PBEsol predicts that HfSb in P4/nmm has a DOS within ~0.2 eV of E_F of 0.567 states/eV per atom, a Fermi-surface average of v_F of 5.167 10⁵ m/s and a relative energy E_rel (reference: P63/mmc structure) of -35.83 meV atom⁻¹.
vdW-DF-cx+U gives KLuTe₂ in R-3m a computed direct band gap of 2.191 eV.
PET-OMat-S (machine-learned potential) gives Y4SiGeTe2 in Cmmm a lowest zone-centre optic mode frequency (negative when imaginary) of 64.53 cm⁻¹.
rVV10 gives C₄Te₆ in P2₁/c a ΔH_f of 0.81 eV/atom.
PET-OMat-S (machine-learned potential) gives ZrNiSi₃ in Cmmm a ΔH_f of -0.62 eV/atom.
PBEsol gives YHfGe in P4/nmm (with the lattice vectors of YTiGe) a C33 of 253.8 GPa, a C44 of 49.69 GPa, a ν_VRH of 0.316, a longitudinal wave velocity of the polycrystalline aggregate of 4.620 km/s, a polycrystalline shear wave velocity of 2.398 km/s and a Debye characteristic temperature from elastic data of 292.7 K.
rev-vdW-DF2 gives beta-GaS (+1.5% [11-20] uniaxial strain) an effective mass of electrons of 0.18 m_0.
r2SCAN gives Li₁₄Mn₂O₉ in P-3 (biaxial ε_∥ = +3%, (0001) plane) a largest local spin magnetic moment μ_spin of 4.001 μB, an E(ε) − E(0) of 7.256 meV atom⁻¹ and a mean in-plane stress (negative in compression) of 4.017 GPa.
r2SCAN gives Ti₃Mo₅ in Imm2 a theoretical density of 8.217 g/cc, an avg. NN distance r_NN of 2.661 angstrom, a unit-cell edge length a of 3.155 angstrom, a unit cell dimension b of 4.503 angstrom, a length of lattice vector c of 17.73 angstrom and a mean Ti-site bond distance (CN = 14) of 2.922 angstrom.
RPA@PBEsol gives Ru₇Co in Fm-3m (remark: doubtful: it includes the strain energy of another functional's geometry) a ΔH_f of 0.14 eV/atom.
HSE06 predicts that Fe₁₃Ge₃ in Pm-3m (+0.75% [110] uniaxial strain) has a computed electronic band gap of 0.00 eV.
SCAN gives Pb5Si10C in P3m1 (on the lattice of Sn5Si10C) a DOS within ~0.4 eV of E_F of 0.254 states/eV per atom.